First-principles data

Calculations on wurtzite ZnTe in P63mc (started as wurtzite) with r²SCAN yield an energy relative to the P63mc (form 1) structure of 2.93 meV/atom.
With HSE06, we obtain for 2H-zinc(II) selenide (initial structure: wurtzite) (remark: doubtful: it includes the strain energy of another functional's geometry) an energy relative to the P63mc (form 1) structure of 2.85 meV/atom.